Computed values

Within r²SCAN on HSE06 geometries, Mg on Hf's site next to Si on Hf's site in HfO2 in Pca21 (charge -3, spin 1/2, about C1 symmetry, nucleus: Mg with 6 O at 2.11 to 2.27 Å, part of the defect, 3.19 Å from the atom with the most spin) (remark: the electron may be partly the host's own) is found to have a site spin magnetisation (Voronoi-cell integration) of 0.003 electrons. Within PBEsol on HSE06 geometries, a complex of arsenic replacing silicon and vanadium replacing silicon in 4H-carborundum (4H polytype, charge +1, spin 1/2, on the hexagonal site of Si and the quasi-cubic site of Si, about Cs symmetry, nucleus: Si with 4 C at 1.86 to 1.89 Å, 3.11 Å from the atom with the most spin, mean of 2 alike) is found to have a site spin magnetisation (Voronoi-cell integration) of 0.011 electrons. A complex of scandium replacing magnesium and scandium replacing magnesium in cubic magnesium monoxide in Fm-3m (charge 0, spin 1, about D2h symmetry, nucleus: Sc with 6 O at 2.17 to 2.25 Å, part of the defect and with the most spin, mean of 2 alike) was studied in HSE06 hybrid DFT, where its site spin magnetisation (Voronoi-cell integration) equals 0.749 electrons, its integrated s spin density inside the atomic PAW sphere equals 0.015 electrons, its integrated p spin density inside the atomic PAW sphere equals 0.023 electrons and its atomic d spin population ρd (PAW sphere) equals 0.710 electrons. Within HSE06 hybrid DFT, a complex of nitrogen replacing oxygen and nitrogen replacing oxygen in hexagonal lanthanum sesquioxide (charge +3, spin 1/2, on the O site with 4 La at a mean 2.39 Å and the O site with 4 La at a mean 2.39 Å, about Ci symmetry, nucleus: La with 6 O at 2.34 to 2.71 Å and 1 N at 2.98 Å, 2.98 Å from the atom with the most spin, mean of 2 alike) is found to have a site spin magnetisation (Voronoi-cell integration) of 0.000 electrons.